- wurtzite aluminum nitride (space group P6_3mc), H_i-Mg_Al complex, N↑ − N↓ equivalent to 0 μB at q = 0 and 1 μB at q = -1, higher-lying local minimum at q = -1: r2SCAN + one-dimensional multiphonon theory with HSE06 coupling (remark: one charge is never the lowest (negative U); one vibration describes it poorly; from an extrapolated curve; such values missed their lab check badly, and real capture can be far faster) direct MPE electron capture cross section at room temperature (initial charge 0) 5.2e-21 cm²
- gas-phase ion-pair formation e⁻ + MgCl(NEtMe) → Mg(NEtMe)⁺ (rearranged) + Cl⁻ + e⁻: CCSD(T)//ωB97X-D3(BJ) (remark: not checked against measurements) Eth (thermochemical, 0 K) 7.96 eV
- amorphous gallium-zinc oxide (5:1 Ga:Zn), O atom (bonded to 3 Ga; 3.64 Å from the defect) at an O vacancy holding two H (charge +2; as one H on metal and a hydroxyl; the missing O was bonded to 2 Ga and 1 Zn; nearest metals Ga at 1.8 Å, Ga at 2.1 Å, Zn at 2.5 Å, Ga at 2.9 Å and Ga at 3.1 Å): DFT (r2SCAN) (remark: such values missed their lab check; a learned potential made the glass) ¹⁷O C_Q 5.47 MHz, quadrupole asymmetry parameter η 0.39
- GaN(0001) with every outermost Ga singly capped (OH:H2O = 3:1), etch step *Ga + *OH + HF(g) + HF(g) → *Ga-F + HF(g) + H2O(g) (HF turning OH into H2O, with a second HF as the proton's relay), 1.05 nm² surface cell: RPBE//r2SCAN+rVV10 (remark: not checked against measurements; other bonds change too; the polar slab has an unscreened field; the surface is metastable, as it has a lower form) total binding energy of the two co-adsorbed molecules before reaction (negative if bound) -0.49 eV
- indium gallium zinc oxide (space group R3m), W_Zn center, ordered host, 1×10²⁰ defects per cm³ in charge state +4, excluding free-carrier scattering: HSE06 (partly with r2SCAN force constants) + T-matrix and Boltzmann transport (remark: the same calculation in r2SCAN missed its lab check on dopants that give free carriers; the defect's scattering is probably a little low; the real, disordered material conducts heat much less well) average inverse phonon lifetime due to defects at 0.5 THz 0.086 ns⁻¹, average inverse phonon lifetime due to defects at 1 THz 1.7 ns⁻¹
- aqueous cleavage of the Si-O bond of Si(OH)3-OC2H5 (a cluster model of deposited SiO2) by water (helped by H3PO4), with 3 extra explicit water molecules and 1 M etchant, via an associative route other than the lowest route identified: r2SCAN-D4/SMD//B3LYP-D4 (remark: this method missed its lab check) maximum Gibbs energy rise from the reactants or any minimum to a later transition state at 25 °C 62.9 kJ mol⁻¹
- otherwise clean InAs(110) surface, reaction AsH2* + H* → AsH* + H2(g) (elimination from an adsorbed fragment; the group's H leaves with the other site's H, and its As atom bonds to that site) at two bonded surface atoms (In-AsH2 and As-H), 1.57 nm² surface cell: r2SCAN+rVV10 (remark: the surface rearranged as it relaxed) new As-As bond length in the product 2.50 Å
- β-Si3N4(0001) with 6.0 OH and 6.0 NH per nm², band of the umbrella of CH3 bonded to Si (3 modes per cell) at the reacting site after the step O-H* + SiMe3(NMe2) → O-SiMe3* + HNMe2, 1.5 nm² cell: DFT-PBEsol (remark: not checked against measurements; the product may have lower forms; rough, from few k-points) in-plane IR intensity per cell (x + y) 87 km/mol
- HfN (space group Fm-3m), Sc migration by the vacancy mechanism, on Hf's site, paired with a vacancy of Hf: RPBE on r2SCAN geometries (remark: the same calculation in r2SCAN missed its lab check) activation energy for diffusion with a frozen-in vacancy concentration 4.36 eV
- zinc-blende AlAs (space group F-43m), C on As's site next to a vacancy of As, charge +2: DFT (r2SCAN) Bader charge of one Al atom 1.6 Å from the defect center 1.99 e, mean Bader charge on 2 Al atoms at 2.9 Å from the defect centre 2.06 e, Bader charge of one As atom 3.4 Å from the defect center -1.96 e, mean Bader charge on 2 Al atoms at 3.7 Å from the defect centre 1.88 e, Bader charge of one Al atom 3.9 Å from the defect center 2.06 e, mean Bader charge on 2 As atoms at 4.4 Å from the defect centre -1.98 e
- hexagonal SiC (4H, P6₃mc) containing 7.6×10²⁰ Ti atoms/cm³ in place of 1.56% of the C atoms, ordered neutral k-site dopants, 4 Si neighbors, undoped-host lattice (r2SCAN), site sym. m, w/o SOC: DFT (r2SCAN) (remark: not checked against measurements) energy shift of the top of the valence band on doping, with the cores of the host atoms lined up -0.084 eV, fraction of spectral weight preserved at the valence band edge 86 %, VBM weight on Ti 1.4 %, energy shift of the bottom of the conduction band on doping, with the cores of the host atoms lined up 0.067 eV, spectral weight PKm(k) of the conduction band edge state 70 %, CBM weight on Ti 16 %
- reactant complex of the gas-phase oxidative addition Ru(Me-amd)2(CO) + CH3OH → RuH(Me-amd)2(CH3O)(CO), singlet; Me-amd: N,N'-dimethylacetamidinate: ωB97X-D3(BJ) ΔS with respect to the free reactants at 298 K and 1 bar -173.1 J/(mol K), Hirshfeld fragment charge (first reactant) -0.13 e
- In-Ga-Zn oxide (amorphous, 2:1:1 metal atomic ratio), O atom (neighbours Ga at 1.87 Å (which has 4 O), Ga at 1.92 Å (4 O), In at 2.15 Å (6 O)), sample 7, generated by quenching, no defect introduced, smeared by 1 eV, energy axis anchored to the peak position measured for ZnO: LAK with a full core hole on r2SCAN geometries (remark: such values missed their lab check; a learned potential made the glass) oxygen K-edge photoabsorption onset (defined by σ reaching 0.25 Mb) 532.15 eV, normalized first moment of the O K-edge XAS spectrum over 528–548 eV 538.28 eV, E_peak (O K-edge XAS, peak 1 of 2) 533.8 eV, O K-edge NEXAFS peak energy (2nd peak out of 2) 539.0 eV
- amorphous gallium-zinc oxide (2:1 Ga:Zn), Zn atom (bonded to 4 O; 3.61 Å from the defect) at interstitial H (charge +1; as a hydroxyl; nearest metals Ga at 2.4 Å, Zn at 2.5 Å, Ga at 2.5 Å, Ga at 2.6 Å and Zn at 3.3 Å): HSE06 on r2SCAN geometries (remark: such values missed their lab check; a learned potential made the glass; the sign means little, as η is near 1) ⁶⁷Zn quadrupole coupling constant (C_Q) 28.3 MHz
- hydroxylated (-111) surface of monoclinic HfO2 (2.3 terminal OH/nm², 2.3 bridging OH/nm², 2.3 H2O/nm²), Cl atom (bonded to Hf; one of 2 alike) of intact adsorbed HfCl4, adsorption density 0.76 nm⁻²: r2SCAN+rVV10 (remark: a bond of the surface opens) d_Cl-Hf 2.37 Å, height relative to the topmost heavy atom of the surface before adsorption 2.9 Å
- wurtzite CdS (P63mc) with In on 2.78% of the Cd sites (5.5×10²⁰ cm⁻³), periodic array of neutral dopants, at the undoped r2SCAN+rVV10 lattice: DFT (r2SCAN) (remark: not checked against measurements) SOC-induced change in EF − E_CBM (undoped host, rigid-band approximation, same electron concentration) 0.000 eV
- Ge(100) slab with Cl surface coverage of 7.8 atoms per square nanometre, built from the bare p(2×2) surface with buckled dimers, reaction HCl(g) → Cl(surface) + 1/2 H2(g), 1.28 nm² surface cell: rev-vdW-DF2//r2SCAN+rVV10 (remark: r2SCAN+rVV10 missed its lab check on metals; a rebuilt layer, which a real surface needn't reach) average ΔE of reaction over the coverage range from zero to the present coverage -0.90 eV
- CF2 adsorption on fluorinated monoclinic ZrO2(001), bridging F coverage 7.5 nm⁻², undissociated, 0.93 molecules/nm²: RPBE-D3//r2SCAN+rVV10 (remark: not checked against measurements) E_slab+ads − E_slab − E_ads,free -0.75 eV
- HfB2 (space group P6/mmm), K migration by the vacancy mechanism, on Hf's site, paired with a vacancy of Hf, rich limits set by the pure elements or spontaneous vacancies, ignoring other compounds: DFT (r2SCAN) (remark: this method missed its lab check; may not be converged with the cell's size; diffusion in real samples may be far faster) activation energy of diffusion with equilibrium vacancies, Hf-rich 10.60 eV, activation energy of diffusion with equilibrium vacancies, B-rich 7.39 eV
- rhombohedral lanthanum aluminate, H_i-Mg_Al complex, lowest-energy configuration for each charge state: hybrid DFT (HSE06) (remark: rough, as the host's stress is far from linear; not checked against measurements) trace of the relaxation volume tensor for q = +1, EF at the VBM 11.2 Å^3, charge-state +1 relaxation volume, Fermi level pinned to the conduction band edge 9.7 Å^3
- SiF2I2 on Si/Ti-terminated Ti5Si3(0001): rev-vdW-DF2 (remark: this method missed its lab check on binding energies; the program warned about an electronic state; an adsorbate has partly split) harmonic-oscillator adsorption free energy at 10 Pa, 200 °C -1.36 eV, harmonic-oscillator adsorption free energy at 10 Pa, 300 °C -1.09 eV, harmonic-oscillator adsorption free energy at 10 Pa, 400 °C -0.83 eV
- Si2ON2 (space group Cmc21), interstitial Al: hybrid DFT (HSE06) (remark: a lower state may be missing; the guest may have taken a host atom's site; a charge may not be stable; the host's gap may be too narrow; this method missed its lab check) E(−1/−2) - E_VBM 5.30 eV, E_CBM - E(−1/−2) 1.30 eV
- molybdenum (space group Im-3m), randomly distributed Ge_Mo substitutional defects, 6.0 defects per 100 lattice sites: DFT-PBEsol shortest Ge–Ge distance 2.81 Å, minimum interatomic distance r_min for Ge-Mo pairs 2.64 Å, shortest Mo–Mo distance 2.63 Å
- alpha-Al2O3 (space group R-3c), Ga on Al's site next to Ga on Al's site, charge +1, spin 1/2, about C1 symmetry, nucleus: Al with 6 O at 1.82 to 1.99 Å, 1.86 Å from the atom with the most spin: PBEsol on HSE06 geometries (remark: the isotropic part lacks core polarization) isotropic ²⁷Al HFCC -16.6 MHz, ²⁷Al anisotropic hyperfine constant b (A∥ = a + 2b) 0.44 MHz
- single Cu atom adsorbed at an A-type, square-microfaceted step of Ti(0001): transition-state theory on r2SCAN+rVV10 with PBEsol's prefactor (remark: this method missed its lab check on barriers) hop frequency per pathway for crossing the descending step at 25 °C 0.50 s⁻¹, hop frequency per pathway for crossing the descending step at 100 °C 170 s⁻¹, hop frequency per pathway for crossing the descending step at 250 °C 130000 s⁻¹, hop frequency per pathway for crossing the descending step at 400 °C 5.2e+06 s⁻¹
- TiAl (space group P4/mmm), free-standing 1.27 nm diameter [001] nanowire, indices of the four-atom cell, 32 atoms per repeat, as Al16Ti16: RPBE on rescaled r2SCAN geometries (remark: this method missed its lab check on elements' work functions) work function 3.65 eV
- gaseous TiCl4(thf), name: tetrachloro(tetrahydrofuran)titanium: B2GP-PLYP-D3(BJ)//ωB97X-D3(BJ) (remark: not checked against measurements) vertical ionization potential 10.53 eV, adiabatic ionisation potential (AIP) 9.43 eV, electron affinity (vertical) 1.84 eV, adiabatic electron affinity (AEA) 2.38 eV, anion vertical electron detachment energy (VEDE) 2.75 eV
- alpha-quartz SiO2 (space group P3221), Cd on Si's site, charge +1, spin 3/2, about C1 symmetry, nucleus: Si with 4 O at 1.59 to 1.67 Å, 4.01 Å from the atom with the most spin: hybrid DFT (HSE06) (remark: a lower, rearranged state exists) Voronoi spin population of the atom -0.004 electrons, local s-channel spin population (PAW-sphere projection) -0.004 electrons, p-projected spin magnetization within the atom's PAW sphere -0.009 electrons, d-orbital spin population in the atom's PAW sphere 0.003 electrons
- Al(CH3)3(a) → Al(CH3)2(a) + CH3(a) on fluorine-precovered rhodium (111) at 9.9 F nm⁻², surface cell area 1.01 nm²: r2SCAN+rVV10//rev-vdW-DF2 (remark: the same calculation in rev-vdW-DF2 missed its lab check on clean surfaces' barriers; only an estimate, as no saddle converged; the slab's lower magnetic state isn't used; a reactant or product has no intact minimum) transition-state energy referenced to the vapour-phase reactant -4.43 eV, coverage-induced shift of the transition-state energy from its clean-surface value, both relative to the gas phase -1.79 eV
- product complex of the gas-phase ligand exchange Co(acac)2 + SiH(CH3)3 → CoH(acac) + Si(CH3)3(OC(CH3)(CHC(CH3)(O))), quartet; acac: acetylacetonate: ωB97X-D3(BJ) Co–O separation for the bond that undergoes scission in the reaction 2.08 Å, Mayer bond order of the Co–O bond broken in the reaction 0.28, Si–H separation for the bond that undergoes scission in the reaction 4.55 Å, Mayer bond order of the Si–H bond broken in the reaction 0.00, Co–H separation for the bond created by the reaction 1.60 Å, Mayer bond order for the cobalt–hydrogen bond established in the course of the reaction 0.96
- gaseous Hf(NMe2)3, name: tris(dimethylamido)hafnium: binary-encounter-Bethe (BEB) theory on G0W0 levels//ωB97X-D3(BJ) (remark: not checked against measurements) total EI cross section (8 eV) 0.878 Å², total EI cross section (10 eV) 2.36 Å², total EI cross section (12 eV) 4.06 Å², total EI cross section (15 eV) 7.24 Å², total EI cross section (20 eV) 14.1 Å², total EI cross section (30 eV) 23.7 Å²
- SiH2I2* → SiHI2* + H*, Co/Si-terminated CoSi(100), 1.3 iPr-amd nm⁻² precoverage, 1.56 nm² cell, iPr-amd: N,N'-diisopropylacetamidinate: RPBE//rev-vdW-DF2 (remark: a bond is so stretched that an adsorbate may be little more than its pieces) ETS − E(separately adsorbed products) 0.60 eV